Calculated properties

When Al_In in InAs (each chemical potential set to the energy per atom of the pure element) is calculated with r²SCAN+rVV10 with HSE06 band edges (remark: not checked against measurements), the formation energy with Fermi level in mid gap is -0.40 eV and the most stable charge with Fermi level in mid gap is 0.00 e.
When the reaction Si(OH)(OtBu)3 → C12H27O4Si* + H* (by C-H scission; Si(OH)(OtBu)3 = tris(tert-butoxy)(hydroxy)silane) on bare tungsten(110) (in-plane cell area 1.13 nm², pressure of the gas 10 Pa) is calculated with transition-state theory on r²SCAN+rVV10 (remark: this method missed its lab check on sticking probabilities; assumes that the H is carried off; crowded by its periodic images; the adsorbed molecule has a nearly broken bond; with estimated vibrations), the log10 of the net rate per site in s⁻¹, ignoring competing reactions (150 °C) is 4.2, the log10 of the net rate per site in s⁻¹, ignoring competing reactions (250 °C) is 4.2, the log10 of the net rate per site in s⁻¹, ignoring competing reactions (350 °C) is 4.1 and the log10 of the net rate per site in s⁻¹, ignoring competing reactions (450 °C) is 4.1.
When tetrakis(dimethylamido)titanium adsorbed on a full inhibitor layer of bis(dimethylamino)dimethylsilane (bound by SiMe2(NMe2)2 + H* → SiC4H12N* + C2H7N; 2.1 per nm²), less one molecule per cell, on amorphous SiO2 with 4.1 OH per nm² (1.45 nm² cell) is calculated with transition-state theory on HSE06-D3(BJ)//r²SCAN+rVV10 (remark: not checked against measurements; one patch of a glass that a learned potential made; the reference layer relaxed to a lower form; the slab has a lower form; with estimated vibrations), the Arrhenius activation energy of molecular desorption (250 °C) is 0.70 eV, the log10 of the rate constant of molecular desorption in s⁻¹ (150 °C) is 10.5 and the log10 of the rate constant of molecular desorption in s⁻¹ (250 °C) is 12.1.
We ran r²SCAN+rVV10 on a single Cu adatom on two layers of pseudomorphic Ru on Ir(111) (remark: not checked against measurements; the program warned about an electronic state; the added element's arrangement is assumed) and found that its hopping diffusion barrier in the easiest direction is 0.124 eV.
When P on the N site at the 180° domain boundary on the (10-10) plane in wurtzite GaN (IDB* zigzag inversion boundary, net charge 0 on the defect, defect density on the wall 1 per 99 Å², wall moving as a whole flat front) is calculated with LDA on r²SCAN+rVV10 geometries (remark: not checked against measurements), the barrier for the wall to step through the defect (easier direction) is 3.541 eV, the barrier for the wall to step through the defect (harder direction) is 3.596 eV, the highest overall climb for the wall to pass the defect (easier direction) is 3.708 eV, the highest overall climb for the wall to pass the defect (harder direction) is 3.724 eV and the barrier for the same area of wall without the defect is 3.459 eV.
We ran scalar-relativistic r²SCAN on an isolated pair of neutral F and Rb atoms (lowest electronic state found, positive if the Rb end is positive) and found that its dipole moment (1 Å apart) is 0.19 D, its dipole moment (1.1 Å apart) is -0.05 D, its dipole moment (1.2 Å apart) is -0.25 D, its dipole moment (1.3 Å apart) is -0.19 D, its dipole moment (1.4 Å apart) is 0.44 D and its dipole moment (1.5 Å apart) is 1.48 D.
When AlH(CH3)2Cl(a) → Al(CH3)2Cl(a) + H(a) on RhAl(110)-Al/Rh is calculated with optB88-vdW//rev-vdW-DF2 (remark: this method puts whole depositions too far uphill; a bond is so stretched that an adsorbate may be little more than its pieces), the reaction energy (each species adsorbed separately) is -0.01 eV.
We ran r²SCAN ΔSCF on r²SCAN+rVV10 geometries on a surface Ti atom (bonded to 4 Si, and to 2 O and Ru of the adsorbate; level with the adsorbate-free surface's top heavy atom) beside reacted RuO4 (split into O3Ru (on Si and Ti) and O (on Si and Ti)) on bare C54-TiSi2(001) (coverage 0.64 per nm²) (remark: its lab check passed, but had no case like this; the thin slab distorts; the surface is metastable, as it has a lower form; other products may be lower) and found that its core-level Ti 2p3/2 binding-energy shift (relative to the substrate's own line) is 0.95 eV, its initial-state part of the Ti 2p3/2 shift (relative to the substrate's own line) is 1.24 eV and its final-state (screening) part of the Ti 2p3/2 shift (relative to the substrate's own line) is -0.29 eV.
We ran rev-vdW-DF2 on the band of the O-H stretch of OH bonded to Al (one mode per cell) at the reacting site before the step O-H* + SiMe3(NMe2) → O-SiMe3* + HNMe2 on OH-terminated amorphous Al2O3 (7.2 OH nm⁻²) (slab model with a cell area of 1.1 nm²) (remark: not checked against measurements; one small patch, and a learned potential made the glass) and found that its infrared intensity (per cell, field normal to the surface) is 5.3 km/mol.
When an In atom (bonded to 6 O; to 5 O without the defect; 3.35 Å from the defect) at interstitial H (charge -1; as H on metal; nearest metals Zn at 1.6 Å, In at 1.8 Å, In at 3.4 Å, In at 3.4 Å and Zn at 3.4 Å) in amorphous InGaZnO4 (cooled at 3 K/ps) is calculated with r2SCAN (remark: such values missed their lab check, which had only other elements; a learned potential made the glass; usually not the lowest form at this charge; includes a lasting rearrangement of the glass), the quadrupole coupling C_Q of ¹¹⁵In is 284 MHz and the field-gradient asymmetry η is 0.48.
We ran binary-encounter-Bethe (BEB) theory on Hartree-Fock orbitals with an ωB97M-V threshold on gaseous GeCl3(OiPr) (name: trichloro(isopropoxy)germane) (remark: not checked against measurements) and found that its total electron-impact ionization cross section at 12 eV is 0.119 Å², its total electron-impact ionization cross section at 15 eV is 1.41 Å², its total electron-impact ionization cross section at 20 eV is 5.96 Å², its total electron-impact ionization cross section at 30 eV is 12.8 Å², its total electron-impact ionization cross section at 50 eV is 18.7 Å² and its total electron-impact ionization cross section at 70 eV is 20.1 Å².
We ran rev-vdW-DF2 on the reaction Ru(acac)* + H* → Ru* + Hacac* on Ru(10-15) (Hacac: acetylacetone (enol), acac: acetylacetonate) (remark: this method puts whole depositions too far uphill) and found that its reaction energy (each species adsorbed separately) is 0.52 eV.